With r2SCAN, we obtain for TaVGeC [P6_3mc, no. 186] a bare conduction-electron plasma energy Ep of 4.11 eV, a first (lowest) plasmon energy of 21.74 eV, a solar-weighted absorptance of an optically thick sample of 42 %, a daylight transmission at 10 nm thickness of 26 %, a hyperbolic bandwidth of 0.00 eV and an average imaginary part of the interband relative permittivity (800–2500 nm) of 43.

With r2SCAN, we obtain for Hf3Fe2Ni [P4/mmm, no. 123] a magnetic moment per atom of 0.24 Bohr magnetons per atom.

With r2SCAN, we obtain for Mg3PdIn3Ge2 [P-62m, no. 189] a number of 4d electrons per palladium atom in filled states of 9.4, a DOS-weighted average of E − EF over occupied Pd 4d states of -3.81 eV, a number of 5s electrons per indium atom in filled states of 1.2, a DOS-weighted average of E − EF over occupied In 5s states of -6.16 eV, a number of 5p electrons per indium atom in filled states of 2.4 and a DOS-weighted average of E − EF over occupied In 5p states of -3.84 eV.

With r²SCAN+U, we obtain for Cs3Rb3NiF8 [R-3m, no. 166] a magnetic moment per atom of 0.13 Bohr magnetons per atom.

With r2SCAN, we obtain for Sc2Ag4In [R-3m, no. 166] an In NQCC (absolute value) of 182 MHz and a frequency of the uppermost In NQR line of 30.3 MHz.

Calculations on EuPdGe3 [I4mm, no. 107] with r2SCAN yield a Vzz(Eu) of 1.63 ×10²¹ V/m², an asymmetry parameter η of the Eu EFG tensor of 0.00, a Eu NQCC (absolute value) of 35.6 MHz, a frequency of the uppermost Eu NQR line of 10.7 MHz, a Vzz(Pd) of -2.47 ×10²¹ V/m² and an asymmetry parameter η of the Pd EFG tensor of 0.00.

With r2SCAN, we obtain for Ti2Se3 [Cc] an E_form of -1.35 eV per atom.

With r2SCAN, we obtain for La2Sc4Sn3O2 [I4/mmm] an average imaginary part of the interband relative permittivity (800–2500 nm) of 18.

Calculations on RhCuZn2 [I4/mmm, no. 139] with r2SCAN yield an E_form of -0.32 eV per atom.

With r2SCAN, we obtain for Y2HfO5 [Pnma, no. 62] an atomisation energy per atom including spin-orbit effects of 7.35 eV per atom.

Calculations on Mg2HfTa3N6 [C2/m, no. 12] with r2SCAN yield a lightness (L*) of 77, a CIELAB red-green coordinate a* of -4, a colour coordinate b* of 16 and a metric chroma C*ab of 16.

With r²SCAN+rVV10, we obtain for RaFe2Se4 [I4/m, no. 87] a Fe spin moment magnitude (with SOC) of 3.23 μB.

Calculations on La4GaBiO [Cmcm, no. 63] with r²SCAN+rVV10 yield a mean net atomic charge of La from Bader analysis of 1.26 e, a mean net atomic charge of Ga from Bader analysis of -1.83 e, a mean net atomic charge of Bi from Bader analysis of -1.77 e and a mean net atomic charge of O from Bader analysis of -1.43 e.

Calculations on NiPd2Al3 [P4/mmm, no. 123] with r2SCAN yield a lightness (L*) of 65, a CIELAB red-green coordinate a* of 25, a colour coordinate b* of -2 and a metric chroma C*ab of 25.

With r²SCAN+rVV10 shifted to the HSE06 gap, we obtain for C6H10N6O4 [P-1, no. 2] a refractive index for 589 nm light polarised at an angle of 35° to the b-axis of 1.46, an index of refraction at 589 nm for light polarized 50° from the c-axis of 1.83 and an index of refraction at 589 nm for light polarized 44° from the c-axis of 1.88.

With r²SCAN+rVV10 shifted to the HSE06 gap, we obtain for Ba2MnGaS5 [Cmc2_1, no. 36] a na(589 nm) of 2.60, a b-axis refractive index at 589 nm of 2.70 and an index of refraction for c-polarized light (589 nm) of 2.61.